r²SCAN with semicore states run on InGaZnO4 (amorphous, quench rate = 270 K/ps), O atom (bonded to 2 Ga at 1.80 Å), melt-quench model no. 5, without defects (remark: such values missed their lab check; a learned potential made the glass; the sign means little, as η is near 1) finished: ¹⁷O C_Q = -3.99 MHz